Simulation summary

pyrite-type CdS2 in Pa-3, no. 205 by r2SCAN+rVV10 -> ΔHf -0.50 eV/atom
Zr2RhPtCuSn2 in R3m, no. 160 by r2SCAN+rVV10 -> ρ_calc 9.93 g/cm3, ΔE vs. competing phases 52 meV per atom, E_coh per atom 5.81 eV/atom
Dy4Mg2ZrGeO12 in P-1, no. 2 by HSE06 (remark: 4f levels left out) -> calculated bandgap energy 6.37 eV
Zr8Re in R-3, no. 148 by phonons alone in r2SCAN, at 300 K -> electron mean free path λ at 300 K (r2SCAN) 1.1 nm
BaZn2As2 in P-3m1, no. 164, temperature: 600, bands: hse06, carriers: electrons, doping: 19 by r2SCAN's bands fitted to HSE06's (with spin-orbit coupling) -> HSE06+SOC band gap of the bands used 0.85 eV
MnFeNi6 in Fm-3m by r2SCAN -> bulk modulus K 202 GPa
ZnPtO3 in R3c, temperature: 300 by r2SCAN -> highest principal lattice thermal conductivity (LTC) at 300 K from an r2SCAN phonon BTE calculation 18.65 W/m·K, isotopically pure average lattice thermal conductivity at 300 K (r2SCAN, BTE) 18.55 W/m·K, four-phonon scattering fraction for heat-carrying modes at 300 K from the Boltzmann transport equation with r2SCAN 7.0 %, phonon mean-free-path at a normalised accumulated thermal conductivity of 0.5 at 300 K (Peierls–Boltzmann equation, r²SCAN) 132.8 nm, κph,a (300 K, r2SCAN BTE) 18.15 W/m·K, b-axis lattice thermal conductivity at 300 K from the Boltzmann transport equation with r2SCAN 18.15 W/m·K
delta′-niobium nitride (10-10) by r2SCAN -> work function φ 3.66 eV; vs observed: NbN (phase not stated): work function = 3.92 eV
ordered W0.5Mo0.5GeAs in Cm, no. 8 by HSE06 -> ΔHf -0.15 eV/atom
W2ReC3 (20-21) in P-6m2, no. 187 by r2SCAN -> surface energy per unit area 3.56 J/m2
potassium pentaselenide in P212121, no. 19 by r2SCAN+rVV10 -> cell volume per atom 29.0 Å³/atom
ScMgAu2 in Fm-3m, no. 225 by r2SCAN -> cell volume per atom 18.3 Å³/atom